Computed values

Ca5 O6 Sr1 (#12)
functional: r2SCAN
E_form: -3.2 eV per atom

Al1 Cu1 Hf1 Rh1 (#216)
functional: MACE-MPA-0 (machine-learned potential)
E_form: -0.7 eV per atom